harmonic transition-state theory on rev-vdW-DF2 gives the surface reaction CH2C(C)CH2O* + O* ⟶ CH2C(C)CHO* + OH* on the Ru(10-15) slab (remark: this method missed its lab check on barriers) a log10 of the forward rate constant in site⁻¹ s⁻¹ at 200 °C and unit coverages of -1.8, a log10 of the forward rate constant in site⁻¹ s⁻¹ at 300 °C and unit coverages of 0.7, a log10 of the forward rate constant in site⁻¹ s⁻¹ at 400 °C and unit coverages of 2.4 and a log10 of the site-normalized backward rate constant in s⁻¹ at unit coverages, 300 °C of 1.0.
harmonic transition-state theory on r2SCAN+rVV10//rev-vdW-DF2 gives *Si2H6 → *SiH3SiH2 + *H on Mo(110) predosed with silicon to 10.7 atoms nm⁻² (periodic surface cell of 1.12 square nanometres) (remark: the same calculation in rev-vdW-DF2 missed its lab check on clean surfaces' barriers) a log₁₀ of the forward rate constant k_f (s⁻¹) at 200 °C of 11.3, a log₁₀ of the forward rate constant k_f (s⁻¹) at 300 °C of 11.4, a log₁₀ of the forward rate constant k_f (s⁻¹) at 400 °C of 11.5, a log10 of the site-normalized backward rate constant in s⁻¹ at unit coverages, 300 °C of 0.4 and a log10 of the probability of reaction per surface impingement from the gas at 300 °C of -0.6.
harmonic transition-state theory on optB88-vdW//rev-vdW-DF2 gives the reaction Rh(acac)(CO)2* + O* → Rh(acac)(CO)* + CO2* on Rh(111) precovered with 5.1 O per nm² (1.57 nm² cell, acac: acetylacetonate) (remark: the same calculation in rev-vdW-DF2 missed its lab check on clean surfaces' barriers; the barrier may be too low, as DFT didn't follow the whole path; DFT didn't follow the whole path; may be too fast, as any rise to the separated fragments isn't counted) a log10 of the forward rate constant in site⁻¹ s⁻¹ at 200 °C and unit coverages of -1.2, a log10 of the forward rate constant in site⁻¹ s⁻¹ at 300 °C and unit coverages of 1.3 and a log10 of the forward rate constant in site⁻¹ s⁻¹ at 400 °C and unit coverages of 3.1.